Simulation summary

Crystal  Space group  System  Functional  Computed bandgap energy [eV]  expt.
ordered Mg₀.₂₅Cd₀.₇₅Se₀.₂₅Te₀.₇₅  P3m1, trigonal  -1.2% equibiaxial strain in (0001)  HSEsol  1.3  -
MgNiO₂  Pmmm, orthorhombic  -  HSE06  4.7  -
Ca2MgHgAs4  I-4m2  -  r2SCAN  0.0  -
alpha′-CoFe  -  -  HSE06  0.0  CoFe (phase not stated): band gap = 0 eV (metallic, no gap)
CLiRu₃  Pm3̄m, cubic  cell parameters taken from LiFe₃C  LDA  0.0  -
C₃S₂Ti₆  C2/m, monoclinic  -1% equibiaxial strain in (100)  HSE06  0.0  -
ordered Ge₀.₅Sn₀.₂₅Si₀.₂₅O₂  Pmmm, orthorhombic  -1% [001] uniaxial strain  GW (G0W0@PBEsol)  3.9  -
PdPt₅Zn₄  P4/mmm, tetragonal  -  vdW-DF-cx  0.0  -
Sr2LuSbO6  C2/m  -  HLE16  4.1  -
Ba₂GeO₄  P2₁/c, monoclinic  cell parameters taken from Sr₂GeO₄  HSE06  6.5  -
IrPt  R-3m  -  HSE06  0.0  -
Sc2Y2GaAs5  R-3m  -  HISS  0.0  -